compound	case	functional	remark	result
diffusion of In along the Cu(111)–Ru(0001) coincidence boundary	CSL-type match of 13:12 surface cells, in-plane rotation 16.1°, Ru strain -2.7% and -2.7%	PBEsol	the same calculation in r2SCAN missed its lab check; an idealized interface	energy of the substitutional In above the most stable state of In there 0.00 eV; energy of the pair of substitutional In and a vacancy on Cu sites above the most stable state of In there 0.63 eV
diffusion of In along the Cu(111)–TaN(0001) coincidence boundary, with N-terminated WC-type TaN	coincidence-site match of 4:3 surface cells, θ = 30°, TaN strain -0.6%, -0.6%	PBEsol	the same calculation in r2SCAN missed its lab check; an idealized interface	energy of the substitutional In above the most stable state of In there 0.00 eV; energy of the pair of substitutional In and a vacancy on Cu sites above the most stable state of In there 0.17 eV
In diffusion in bulk hcp Ru	-	RPBE	the same calculation in r2SCAN missed its lab check	energy of the substitutional In above the most stable state of In there 0.00 eV; energy of the pair of substitutional In and a vacancy on Ru sites above the most stable state of In there 2.14 eV